With r2SCAN, we obtain for Li₃In₂ (101̄1) (R3̄m, #166) (film thickness 3.9 Å) (remark: doubtful: it includes the strain energy of another functional's geometry) a γ_surf of 0.73 J/m².